Simulation summary

According to PBEsol, LaSbSn<sub>2</sub> (P4/mmm, tetragonal) has a bulk modulus of 63 GPa.
According to r2SCAN, ordered GaP<sub>0.25</sub>As<sub>0.75</sub> (Pm, monoclinic) has a bulk modulus of 77 GPa.